Relaxed structures from a DFT study of these cases:
- off-center F on Si's site in CoSi2 (Fm-3m)
- interstitial F in CoSi2 (Fm-3m)
- off-center F on Co's site in CoSi2 (Fm-3m)

They can include metastable forms and reference structures, such as a clean host or a free molecule. Learned potentials proposed many of the starting structures, and made any amorphous part.

A periodic cell (Co64FSi128), relaxed in r2SCAN:
193
Lattice="0 10.632 10.632 10.632 0 10.632 10.632 10.632 0" pbc="T T T"
Co 7.974 7.975 0.002
Si 6.643 6.644 1.317
Si 9.299 9.304 1.321
Si 1.232 1.228 1.357
Si 4.155 4.148 1.463
Co 2.658 2.668 2.45
Co 2.658 0.075 2.672
Co 0.062 2.653 2.684
Co 5.254 2.653 2.684
Co 2.658 5.257 2.691
Si 6.656 3.988 3.998
Si 9.304 6.648 3.974
Si 3.992 6.657 4.002
Si 6.649 6.65 3.983
Si 6.649 9.3 3.982
Si 9.294 9.299 3.982
Si 11.955 9.307 3.983
Si 9.292 11.957 3.996
Si 4.051 1.264 4.06
Si 1.261 4.051 4.077
Si 4.055 4.051 4.077
Si 11.897 11.896 4.06
Co 2.658 2.659 5.215
Co 5.347 5.343 5.346
Co 10.624 5.318 5.307
Co 2.658 7.973 5.316
Co 7.978 7.968 5.313
Co 5.321 10.627 5.311
Co 10.603 10.608 5.34
Si 3.986 3.985 6.644
Si 9.306 3.981 6.643
Si 11.942 6.682 6.606
Si 3.988 9.295 6.639
Si 6.646 9.3 6.644
Si 11.961 9.304 6.649
Si 14.619 9.304 6.649
Si 6.646 11.964 6.641
Si 11.962 11.963 6.638
Si 14.618 11.963 6.638
Si 11.962 14.617 6.644
Si 6.651 1.331 6.653
Si 6.654 3.985 6.655
Si 1.328 6.649 6.654
Si 3.988 6.649 6.654
Si 9.304 6.64 6.653
Si 6.665 6.657 6.666
Si 9.287 9.289 6.658
Si 9.297 11.963 6.653
Si 9.294 14.617 6.655
Co 7.974 -0.001 7.974
Co 2.658 5.305 7.964
Co 7.979 5.309 7.984
Co 5.319 7.97 7.978
Co 10.63 7.978 7.98
Co 15.95 7.978 7.98
Co 7.974 10.631 7.974
Co 13.29 10.648 7.964
Co 10.644 13.289 7.965
Co 15.935 13.289 7.965
Co 7.969 15.941 7.984
Co 10.629 18.602 7.978
Si 11.843 4.143 9.132
Si 4.12 11.805 9.163
Si 9.261 1.331 9.29
Si 6.635 3.981 9.302
Si 9.27 3.979 9.303
Si 3.983 6.634 9.302
Si 6.647 6.641 9.307
Si 9.306 6.646 9.312
Si 11.975 6.683 9.291
Si 14.605 6.683 9.291
Si 1.326 9.257 9.295
Si 3.99 9.257 9.295
Si 6.651 9.298 9.307
Si 9.305 9.307 9.308
Si 11.965 9.316 9.299
Si 14.615 9.316 9.299
Si 17.275 9.307 9.308
Si 6.687 11.963 9.29
Si 9.311 11.964 9.3
Si 11.961 11.962 9.304
Si 14.619 11.962 9.304
Si 17.269 11.964 9.3
Si 6.678 14.611 9.303
Si 9.313 14.613 9.302
Si 11.962 14.619 9.304
Si 14.618 14.619 9.304
Si 9.301 17.273 9.307
Si 11.964 17.266 9.302
Co 5.316 5.315 10.63
Co 10.669 5.286 10.619
Co 7.974 7.975 10.634
Co 13.29 7.974 10.642
Co 10.633 10.635 10.63
Co 15.947 10.635 10.63
Co 5.302 10.652 10.619
Co 7.969 13.289 10.642
Co 13.29 13.289 10.628
Co 18.61 13.289 10.642
Co 10.632 15.947 10.63
Co 13.29 18.608 10.644
Si 9.305 6.644 11.949
Si 9.273 3.982 11.971
Si 6.644 6.643 11.961
Si 11.97 6.675 11.973
Si 14.61 6.675 11.973
Si 3.98 9.29 11.973
Si 6.649 9.304 11.953
Si 9.305 9.305 11.963
Si 11.957 9.317 11.961
Si 14.622 9.317 11.961
Si 17.275 9.305 11.963
Si 4.084 11.86 11.989
Si 6.661 11.965 11.977
Si 9.312 11.959 11.96
Si 11.962 11.961 11.959
Si 14.617 11.961 11.959
Si 17.268 11.959 11.96
Si 19.919 11.965 11.977
Si 6.675 14.614 11.971
Si 9.314 14.621 11.961
Si 11.962 14.619 11.957
Si 14.618 14.619 11.957
Si 17.266 14.621 11.961
Si 9.304 17.275 11.961
Si 11.958 17.269 11.96
Si 14.622 17.269 11.96
Si 11.968 19.922 11.973
Si 11.792 4.148 12.095
Co 7.979 5.312 13.286
Co 5.312 7.982 13.282
Co 10.637 7.971 13.287
Co 15.943 7.971 13.287
Co 7.973 10.638 13.286
Co 13.29 10.631 13.289
Co 18.607 10.638 13.286
Co 10.632 13.289 13.285
Co 15.947 13.289 13.285
Co 7.969 15.944 13.286
Co 13.29 15.947 13.284
Co 10.636 18.614 13.282
Si 9.299 6.65 14.614
Si 11.956 6.657 14.634
Si 6.654 9.299 14.614
Si 9.299 9.3 14.614
Si 11.961 9.307 14.617
Si 14.619 9.307 14.617
Si 6.656 11.957 14.628
Si 9.308 11.961 14.616
Si 11.956 11.956 14.607
Si 14.624 11.956 14.607
Si 17.272 11.961 14.616
Si 9.307 14.617 14.612
Si 11.956 14.624 14.605
Si 14.624 14.624 14.605
Si 17.273 14.617 14.612
Si 19.924 14.62 14.63
Si 11.96 17.276 14.609
Si 14.62 17.276 14.609
Si 17.276 17.28 14.606
Si 14.625 19.939 14.615
Co 10.627 10.627 15.943
Co 7.975 13.29 15.945
Co 13.29 13.29 15.934
Co 18.605 13.29 15.945
Co 15.956 15.95 15.939
Co 13.29 18.628 15.922
Co 18.602 18.6 15.945
Co 21.233 15.975 15.978
Co 15.977 21.239 15.972
Si 11.96 11.957 17.229
Si 14.62 11.957 17.229
Si 11.97 14.628 17.233
Si 14.61 14.628 17.233
Si 14.638 17.314 17.238
Si 9.302 9.3 17.276
Si 11.96 9.295 17.271
Si 9.302 11.964 17.273
Si 17.274 14.613 17.274
Si 17.275 17.272 17.285
Si 19.915 17.289 17.298
Si 17.293 19.921 17.29
Co 13.29 16.007 18.54
Co 13.29 10.645 18.614
Co 10.665 13.287 18.625
Co 15.915 13.287 18.625
Si 11.828 11.805 19.795
Si 14.737 14.775 19.764
Si 17.274 17.278 19.944
Si 19.929 19.93 19.939
F 13.29 13.933 20.588
Co 10.646 10.652 21.251
Co 15.911 15.918 21.251

A periodic cell (Co64FSi128), relaxed in r2SCAN:
193
Lattice="0 10.632 10.632 10.632 0 10.632 10.632 10.632 0" pbc="T T T"
Co 7.943 7.943 0.003
Si 4.026 4.026 1.288
Si 6.623 6.623 1.324
Si 1.144 1.144 1.426
Si 9.254 9.254 1.353
Co 2.677 2.677 2.604
Co 2.651 0.081 2.651
Co 0.081 2.651 2.651
Co 5.255 2.67 2.682
Co 2.67 5.255 2.682
Co 7.964 5.308 2.658
Co 5.308 7.964 2.658
Si 6.649 3.993 3.999
Si 3.993 6.649 3.999
Si 6.647 6.647 3.99
Si 9.296 6.642 3.981
Si 6.642 9.296 3.981
Si 9.301 9.301 3.988
Si 11.961 9.302 3.986
Si 9.302 11.961 3.986
Si 4.05 1.268 4.07
Si 1.268 4.05 4.07
Si 4.055 4.055 4.068
Si 11.9 11.9 4.078
Co 2.656 2.656 5.243
Co 10.624 5.322 5.309
Co 7.975 7.975 5.313
Co 5.322 10.624 5.309
Co 10.609 10.609 5.345
Co 5.342 5.342 5.355
Si 3.984 3.984 6.647
Si 9.301 3.985 6.642
Si 9.304 6.646 6.649
Si 11.965 6.652 6.633
Si 3.985 9.301 6.642
Si 6.646 9.304 6.649
Si 6.652 11.965 6.633
Si 14.618 11.961 6.648
Si 11.961 14.618 6.648
Si 6.645 1.333 6.65
Si 6.655 3.986 6.657
Si 1.333 6.645 6.65
Si 3.986 6.655 6.657
Si 6.664 6.664 6.665
Si 9.289 9.289 6.663
Si 11.962 9.298 6.652
Si 14.618 9.299 6.651
Si 9.298 11.962 6.652
Si 11.962 11.962 6.653
Si 9.299 14.618 6.651
Co 7.968 0.002 7.971
Co 7.979 5.317 7.983
Co 0.002 7.968 7.971
Co 5.317 7.979 7.983
Co 10.635 7.973 7.978
Co 7.973 10.635 7.978
Co 13.292 10.639 7.97
Co 10.639 13.292 7.97
Co 15.937 13.291 7.969
Co 13.291 15.937 7.969
Si 11.893 4.122 9.162
Si 4.122 11.893 9.162
Si 9.262 1.324 9.309
Si 6.639 3.984 9.302
Si 9.277 3.983 9.298
Si 3.984 6.639 9.302
Si 6.646 6.646 9.307
Si 9.308 6.645 9.313
Si 11.97 6.677 9.287
Si 14.619 6.651 9.289
Si 1.324 9.262 9.309
Si 3.983 9.277 9.298
Si 6.645 9.308 9.313
Si 9.305 9.305 9.302
Si 11.967 9.309 9.303
Si 14.616 9.3 9.301
Si 17.266 9.298 9.304
Si 6.677 11.97 9.287
Si 9.309 11.967 9.303
Si 11.959 11.959 9.306
Si 14.618 11.96 9.305
Si 17.265 11.964 9.301
Si 6.651 14.619 9.289
Si 9.3 14.616 9.301
Si 11.96 14.618 9.305
Si 14.62 14.62 9.308
Si 9.298 17.266 9.304
Si 11.964 17.265 9.301
Co 5.319 5.319 10.63
Co 10.675 5.28 10.618
Co 7.977 7.977 10.635
Co 13.294 7.965 10.641
Co 10.63 10.63 10.63
Co 15.944 10.632 10.629
Co 5.28 10.675 10.618
Co 7.965 13.294 10.641
Co 13.29 13.29 10.63
Co 18.61 13.292 10.642
Co 10.632 15.944 10.629
Co 13.292 18.61 10.642
Si 9.312 6.641 11.945
Si 6.641 9.312 11.945
Si 9.289 3.981 11.968
Si 6.647 6.647 11.963
Si 14.616 6.646 11.975
Si 11.975 6.67 11.978
Si 3.981 9.289 11.968
Si 9.305 9.305 11.966
Si 11.962 9.312 11.958
Si 14.621 9.305 11.961
Si 17.266 9.298 11.964
Si 6.67 11.975 11.978
Si 9.312 11.962 11.958
Si 11.96 11.96 11.956
Si 14.618 11.96 11.958
Si 17.264 11.957 11.961
Si 19.904 11.953 11.956
Si 6.646 14.616 11.975
Si 9.305 14.621 11.961
Si 11.96 14.618 11.958
Si 14.62 14.62 11.957
Si 17.268 14.622 11.96
Si 9.298 17.266 11.964
Si 11.957 17.264 11.961
Si 14.622 17.268 11.96
Si 11.953 19.904 11.956
Si 11.86 4.135 12.054
Si 4.135 11.86 12.054
Co 7.984 5.311 13.282
Co 5.311 7.984 13.282
Co 10.64 7.97 13.285
Co 7.97 10.64 13.285
Co 13.291 10.631 13.285
Co 18.603 10.637 13.294
Co 10.631 13.291 13.285
Co 15.948 13.291 13.285
Co 13.291 15.948 13.285
Co 10.637 18.603 13.294
Si 9.299 6.652 14.611
Si 11.965 6.652 14.625
Si 6.652 9.299 14.611
Si 9.306 9.306 14.609
Si 11.961 9.307 14.616
Si 14.618 9.306 14.615
Si 6.652 11.965 14.625
Si 9.307 11.961 14.616
Si 11.959 11.959 14.602
Si 14.625 11.956 14.607
Si 17.269 11.964 14.616
Si 9.306 14.618 14.615
Si 11.956 14.625 14.607
Si 14.623 14.623 14.608
Si 17.278 14.619 14.609
Si 19.936 14.616 14.617
Si 11.964 17.269 14.616
Si 14.619 17.278 14.609
Si 17.285 17.285 14.606
Si 14.616 19.936 14.617
Co 7.98 7.98 15.944
Co 13.29 7.972 15.943
Co 10.635 10.635 15.944
Co 7.972 13.29 15.943
Co 13.293 13.293 15.935
Co 18.614 13.289 15.936
Co 15.956 15.956 15.928
Co 13.289 18.614 15.936
Co 21.237 15.973 15.97
Co 15.973 21.237 15.97
Si 11.968 11.968 17.225
Si 14.625 11.954 17.228
Si 11.954 14.625 17.228
Si 14.632 14.632 17.242
Si 9.31 9.31 17.275
Si 11.967 9.3 17.274
Si 9.3 11.967 17.274
Si 17.285 14.625 17.257
Si 14.625 17.285 17.257
Si 17.278 17.278 17.267
Si 19.916 17.286 17.29
Si 17.286 19.916 17.29
Co 13.295 10.657 18.622
Co 10.657 13.295 18.622
Co 15.944 13.305 18.584
Co 13.305 15.944 18.584
Co 18.599 15.944 18.605
Co 15.944 18.599 18.605
Si 11.762 11.762 19.758
Si 14.596 14.596 19.929
Si 17.261 17.261 19.931
Si 19.88 19.88 19.906
F 12.533 12.533 21.18
Co 15.92 15.92 21.245
Co 21.172 21.172 21.253
